Computed values

Compound & System & Method & Remark & Result \\
\hline
bare β-Ga2O3(010) & ordered monolayer of the alcohol C10H5F17O (R-OH → RO* + H*, R = 1H,1H,2H,2H-perfluorodecyl, H* on a surface anion) & rev-vdW-DF2 & not checked against measurements; the uncoated surface has a lower, rebuilt form; a small difference, which magnifies errors; at one density or more, includes a rearrangement of the surface & reaction energy ΔE$_{r}$ per molecule inserted into the monolayer (from 1.46 to 2.91 molecules/nm², negative if downhill) -2.2 eV \\
unmodified iridium (111) & ordered monolayer of the carboxylic acid C12H24O2 (R-COOH → RCOO* + ½ H2, R = undecyl) & optB88-vdW on rev-vdW-DF2 geometries & not checked against measurements; a thicker slab probably binds a little more strongly; a small difference, which magnifies errors & reaction energy ΔE$_{r}$ per molecule inserted into the monolayer (from 3.93 to 4.49 molecules/nm², negative if downhill) -2.6 eV; reaction energy ΔE$_{r}$ per molecule inserted into the monolayer (from 4.49 to 5.24 molecules/nm², negative if downhill) -1.4 eV \\
Al$_{2}$O$_{3}$(0001) (α phase, clean surface) & ordered monolayer of the carboxylic acid C7HF5O2 (R-COOH → RCOO* + H*, R = pentafluorophenyl, H* on a surface anion) & optB88-vdW on rev-vdW-DF2 geometries & not checked against measurements; a small difference, which magnifies errors; at one density or more, a surface atom has sunk, which raises the work function, and another form may be as low & reaction energy ΔE$_{r}$ per molecule inserted into the monolayer (from 2.04 to 2.56 molecules/nm², negative if downhill) -1.8 eV \\
unmodified palladium (111) & ordered monolayer of the amine C6H7N (R-NH2 → RNH2*, R = phenyl) & optB88-vdW on rev-vdW-DF2 geometries & not checked against measurements; r2SCAN+rVV10's magnetism here may be an artefact; a small difference, which magnifies errors; at one density or more, not every molecule is bonded to the surface; at one density or more, without spin, though the layer may be magnetic & reaction energy ΔE$_{r}$ per molecule inserted into the monolayer (from 4.36 to 5.09 molecules/nm², negative if downhill) -0.4 eV \\
unmodified platinum (111) & ordered monolayer of the amine C4H11N (R-NH2 → RNH2*, R = butyl) & BEEF-vdW on rev-vdW-DF2 geometries & not checked against measurements; a small difference, which magnifies errors & reaction energy ΔE$_{r}$ per molecule inserted into the monolayer (from 3.75 to 4.28 molecules/nm², negative if downhill) -0.8 eV; reaction energy ΔE$_{r}$ per molecule inserted into the monolayer (from 4.28 to 5.00 molecules/nm², negative if downhill) -0.1 eV \\
bare tetragonal SrTiO3(001), SrO-ended & ordered monolayer of the sulfonic acid C6H6O3S (R-SO3H → RSO3* + H*, R = phenyl, H* on a surface anion) & rev-vdW-DF2 & not checked against measurements; a small difference, which magnifies errors; at one density or more, includes a rearrangement of the surface & reaction energy ΔE$_{r}$ per molecule inserted into the monolayer (from 3.30 to 4.95 molecules/nm², negative if downhill) -1.8 eV \\
bare monoclinic ZrO2(001) & ordered monolayer of the phosphonic acid C12H27O3P (R-PO(OH)2 → RPO3H* + H*, R = dodecyl, H* on a surface anion) & optB88-vdW on rev-vdW-DF2 geometries & not checked against measurements; the surface may rebuild to a lower form; a small difference, which magnifies errors; at one density or more, includes a rearrangement of the surface; at one density or more, protons moved, so the layer isn't quite the equation's product & reaction energy ΔE$_{r}$ per molecule inserted into the monolayer (from 2.48 to 3.73 molecules/nm², negative if downhill) -4.3 eV \\
unfunctionalized AlN(10-10) & ordered monolayer of the thiol C11H22S (R-SH → RS* + H*, R = undec-10-enyl, H* on a surface anion) & rev-vdW-DF2 & not checked against measurements; a small difference, which magnifies errors & reaction energy ΔE$_{r}$ per molecule inserted into the monolayer (from 2.59 to 3.24 molecules/nm², negative if downhill) -3.9 eV; reaction energy ΔE$_{r}$ per molecule inserted into the monolayer (from 3.24 to 4.32 molecules/nm², negative if downhill) -3.6 eV \\
unmodified ruthenium (0001) & ordered monolayer of the alcohol C10H5F17O (R-OH → RO* + ½ H2, R = 1H,1H,2H,2H-perfluorodecyl) & rev-vdW-DF2 & not checked against measurements; a small difference, which magnifies errors & reaction energy ΔE$_{r}$ per molecule inserted into the monolayer (from 2.27 to 2.65 molecules/nm², negative if downhill) -2.5 eV; reaction energy ΔE$_{r}$ per molecule inserted into the monolayer (from 2.65 to 3.17 molecules/nm², negative if downhill) -1.0 eV \\
unfunctionalized RuAl(110) & ordered monolayer of the thiol C2H6S (R-SH → RS* + ½ H2, R = ethyl) & r²SCAN+rVV10 on rev-vdW-DF2 geometries & not checked against measurements; r2SCAN+rVV10's magnetism here may be an artefact; a small difference, which magnifies errors & reaction energy ΔE$_{r}$ per molecule inserted into the monolayer (from 3.19 to 3.99 molecules/nm², negative if downhill) -2.9 eV; reaction energy ΔE$_{r}$ per molecule inserted into the monolayer (from 3.99 to 5.32 molecules/nm², negative if downhill) -1.7 eV \\
unmodified rhenium (0001) & ordered monolayer of the amine C4H11N (R-NH2 → RNH2*, R = butyl) & optB88-vdW on rev-vdW-DF2 geometries & not checked against measurements; a small difference, which magnifies errors & reaction energy ΔE$_{r}$ per molecule inserted into the monolayer (from 3.81 to 4.36 molecules/nm², negative if downhill) -0.6 eV; reaction energy ΔE$_{r}$ per molecule inserted into the monolayer (from 4.36 to 5.08 molecules/nm², negative if downhill) -1.2 eV \\
unmodified nickel (111) & ordered monolayer of the thiol C6HF5S (R-SH → RS* + ½ H2, R = pentafluorophenyl) & BEEF-vdW on rev-vdW-DF2 geometries & not checked against measurements; a small difference, which magnifies errors & reaction energy ΔE$_{r}$ per molecule inserted into the monolayer (from 3.21 to 3.85 molecules/nm², negative if downhill) -1.7 eV \\
clean rutile SnO$_{2}$(110) slab & ordered monolayer of the carboxylic acid C13H26O2 (R-COOH → RCOO* + H*, R = dodecyl, H* on a surface anion) & optB88-vdW on rev-vdW-DF2 geometries & not checked against measurements; sensitive to the slab's thickness; a small difference, which magnifies errors; at one density or more, not every molecule is bonded to the surface; at one density or more, protons moved, so the layer isn't quite the equation's product & reaction energy ΔE$_{r}$ per molecule inserted into the monolayer (from 3.11 to 4.66 molecules/nm², negative if downhill) -2.3 eV \\
unmodified silver (111) & ordered monolayer of the phosphonic acid C11H26NO3P (R-PO(OH)2 → RPO3H* + ½ H2, R = 11-aminoundecyl) & rev-vdW-DF2 & not checked against measurements; a small difference, which magnifies errors & reaction energy ΔE$_{r}$ per molecule inserted into the monolayer (from 3.47 to 3.97 molecules/nm², negative if downhill) -2.5 eV; reaction energy ΔE$_{r}$ per molecule inserted into the monolayer (from 3.97 to 4.63 molecules/nm², negative if downhill) -1.6 eV \\
bare wurtzite ZnO(10-10) & ordered monolayer of the phosphonic acid C6H7O3P (R-PO(OH)2 → RPO3H* + H*, R = phenyl, H* on a surface anion) & r²SCAN+rVV10 on rev-vdW-DF2 geometries & not checked against measurements; a small difference, which magnifies errors; at one density or more, protons moved, so the layer isn't quite the equation's product & reaction energy ΔE$_{r}$ per molecule inserted into the monolayer (from 2.39 to 2.98 molecules/nm², negative if downhill) -3.6 eV; reaction energy ΔE$_{r}$ per molecule inserted into the monolayer (from 2.98 to 3.98 molecules/nm², negative if downhill) -2.6 eV \\
unmodified aluminum (111) & ordered monolayer of the carboxylic acid C8H8O2 (R-COOH → RCOO* + ½ H2, R = benzyl) & optB88-vdW on rev-vdW-DF2 geometries & not checked against measurements; a thicker slab binds a little more weakly; a small difference, which magnifies errors & reaction energy ΔE$_{r}$ per molecule inserted into the monolayer (from 3.63 to 4.15 molecules/nm², negative if downhill) -1.2 eV; reaction energy ΔE$_{r}$ per molecule inserted into the monolayer (from 4.15 to 4.84 molecules/nm², negative if downhill) -2.1 eV \\
clean rutile TiO$_{2}$(110) slab & ordered monolayer of the thiol C2H6S (R-SH → RS* + H*, R = ethyl, H* on a surface anion) & optB88-vdW on rev-vdW-DF2 geometries & not checked against measurements; sensitive to the slab's thickness; a small difference, which magnifies errors; at one density or more, protons moved, so the layer isn't quite the equation's product & reaction energy ΔE$_{r}$ per molecule inserted into the monolayer (from 2.61 to 3.49 molecules/nm², negative if downhill) -1.0 eV \\
unfunctionalized GaN(10-10) & ordered monolayer of the carboxylic acid C7HF5O2 (R-COOH → RCOO* + H*, R = pentafluorophenyl, H* on a surface anion) & optB88-vdW on rev-vdW-DF2 geometries & not checked against measurements; a small difference, which magnifies errors & reaction energy ΔE$_{r}$ per molecule inserted into the monolayer (from 2.43 to 3.04 molecules/nm², negative if downhill) -4.2 eV; reaction energy ΔE$_{r}$ per molecule inserted into the monolayer (from 3.04 to 4.06 molecules/nm², negative if downhill) -3.3 eV \\
bare Rh(111) & ordered monolayer of the thiol C7H8S (R-SH → RS* + ½ H2, R = benzyl) & rev-vdW-DF2 & not checked against measurements; a small difference, which magnifies errors & reaction energy ΔE$_{r}$ per molecule inserted into the monolayer (from 3.22 to 4.02 molecules/nm², negative if downhill) -2.2 eV; reaction energy ΔE$_{r}$ per molecule inserted into the monolayer (from 4.02 to 4.60 molecules/nm², negative if downhill) -0.9 eV \\
unpassivated θ-TaN(0001), Ta-terminated & ordered monolayer of the amine C8H19N (R-NH2 → RNH2*, R = octyl) & BEEF-vdW on rev-vdW-DF2 geometries & not checked against measurements; the uncoated surface has a lower, rebuilt form; a small difference, which magnifies errors & reaction energy ΔE$_{r}$ per molecule inserted into the monolayer (from 3.84 to 4.48 molecules/nm², negative if downhill) -1.6 eV; reaction energy ΔE$_{r}$ per molecule inserted into the monolayer (from 4.48 to 5.38 molecules/nm², negative if downhill) 0.4 eV \\
bare Au(111) & ordered monolayer of the thiol C11H22S (R-SH → RS* + ½ H2, R = undec-10-enyl) & rev-vdW-DF2 & not checked against measurements; without the metal adatoms that real thiolates bind; without the herringbone reconstruction; a small difference, which magnifies errors & reaction energy ΔE$_{r}$ per molecule inserted into the monolayer (from 3.92 to 4.58 molecules/nm², negative if downhill) -1.4 eV; reaction energy ΔE$_{r}$ per molecule inserted into the monolayer (from 4.58 to 5.49 molecules/nm², negative if downhill) -0.5 eV \\
unfunctionalized RuO$_{2}$(110) & ordered monolayer of the alcohol C4H10O (R-OH → RO* + H*, R = butyl, H* on a surface anion) & optB88-vdW on rev-vdW-DF2 geometries & not checked against measurements; r2SCAN+rVV10's magnetism here may be an artefact; a small difference, which magnifies errors; at one density or more, protons moved, so the layer isn't quite the equation's product; at one density or more, without spin, though the layer may be magnetic & reaction energy ΔE$_{r}$ per molecule inserted into the monolayer (from 3.40 to 5.10 molecules/nm², negative if downhill) -1.6 eV \\
bare Nb(110) & ordered monolayer of the thiol C4H10S (R-SH → RS* + ½ H2, R = butyl) & BEEF-vdW on rev-vdW-DF2 geometries & not checked against measurements; a small difference, which magnifies errors & reaction energy ΔE$_{r}$ per molecule inserted into the monolayer (from 3.72 to 4.34 molecules/nm², negative if downhill) -2.6 eV; reaction energy ΔE$_{r}$ per molecule inserted into the monolayer (from 4.34 to 5.21 molecules/nm², negative if downhill) -1.0 eV \\
diamond(111):H at full coverage (one H per topmost C atom) & ordered monolayer of the alkyne C14H26 (C-H* + R-C≡CH → C-CH=CHR*, R = dodecyl) & rev-vdW-DF2 & not checked against measurements; a small difference, which magnifies errors & reaction energy ΔE$_{r}$ per molecule inserted into the monolayer (from 3.65 to 4.56 molecules/nm², negative if downhill) -2.5 eV; reaction energy ΔE$_{r}$ per molecule inserted into the monolayer (from 4.56 to 5.21 molecules/nm², negative if downhill) -2.0 eV \\